DFT results

compound, system, functional, remark, result
wurtzite AlN with B on 8.33% of the cation sites and Y on 8.33% of the cation sites, "stress-free, one quasi-random Al40B4Y4N48 cell, uniform polarization reversal through the layered hexagonal structure", r2SCAN+rVV10, -, transition-state cell volume normalized per cation site 20.25 Å³; axial ratio c/a at the transition state 1.304; calculated Eg (at the transition state) 3.1 eV
AlN, "Ca_Al-V_N associate, charge +1, spin 1/2, about Cs symmetry, nucleus: Ca with 4 N at 2.19 to 2.87 Å, part of the defect, 3.11 Å from the atom with the most spin", PBEsol on HSE06 geometries, the isotropic part lacks core polarization, ⁴³Ca Fermi contact coupling -48.1 MHz; anisotropic ⁴³Ca hyperfine constant b (A∥ = a + 2b) -6.72 MHz
the gas-phase protolysis Ti(N(CH3)2)4 + H2O2 → Ti(N(CH3)2)3(OOH) + HN(CH3)2, -, ωB97X-D3(BJ), -, "r(Ti–O) for the bond formed in the first product 1.90 Å; Mayer bond order of the new Ti-O bond in the first product 1.13; Hirshfeld atomic charge of titanium in product 1 0.49 e; distance between the newly bonded H and N atoms in the second product 1.01 Å; H-N Mayer BO (bond formed, product 2) 0.98"
alpha-quartz SiO2, "Mg_Si-P_Si associate, net spin 1 μB at charge -2 and 0 μB at charge -3", r2SCAN meta-GGA, one charge is never the lowest (negative U); the pair isn't bound at some charges; an unsure charge correction, "generalized coordinate change ΔQ, charge states -2/-3 6.24 amu^½ Å; peak atomic displacement for the -2/-3 charge-state pair 1.10 Å"
amorphous SiO2 capped with amorphous ZrO2, O atom (bonded to 1 Si at 1.63 Å and 2 Zr at 2.20 to 2.26 Å; 4.5 Å from the defect's centre; 0.9 Å into the amorphous ZrO2 from the interface) at an O vacancy (charge 0; 3.1 Å into the amorphous SiO2 from the interface) in a stack, PBEsol ΔSCF on HSE06 geometries, atoms' shifts narrowly missed their lab check; one small model of the interface, "O 1s binding energy shift relative to the average inside the defect-free amorphous ZrO2 0.76 eV; oxygen 1s chemical shift excluding final-state screening, referred to the average photoemission line inside the amorphous ZrO2 film without the defect 0.14 eV; final-state term in ΔEB(O 1s), taking the interior mean of the defect-free amorphous ZrO2 as zero 0.62 eV"
migration of atomic nitrogen into the Ru(10-15) stepped surface, "the most weakly bound atom of an adsorbed layer of 4.9 N atoms/nm² (5 per cell), with the others left on the surface, from its most stable site up to 2.15 Å deep to that 2.15 to 4.3 Å deep", rev-vdW-DF2, "not checked against measurements; not the effective barrier, as the route passes a lower minimum that would trap the atom", "transition-state energy relative to the initial state, excluding zero-point energy 2.34 eV"
"aminated monoclinic HfO2(001), with 3.8 bridging NH2 and 3.8 bridging OH per nm²", "F atom (in ClF, which has no bond to the surface; bonded to Cl) of reacted ClF3 (split into ClF (with no bond to the surface) and 2 × F (on Hf)), coverage 0.95 per nm²", r2SCAN+rVV10, "the surface is metastable, as it has a lower form; other products may be lower", F–Cl bond length 1.65 Å; height relative to the topmost heavy atom of the surface before adsorption 1.3 Å
"free-standing Hf0.5Zr0.5O2 slab (parent phase: polar orthorhombic Pca21, orientation: (100), cation layers: 6)", "polar axis c, Hf and Zr in alternate planes, with 1 × (O replaced by 2 Cl) on each face per 26 Å² cell", LDA on r2SCAN+rVV10 geometries, not checked against measurements, vacuum level on the side the polarization points toward minus that on the opposite side -0.50 eV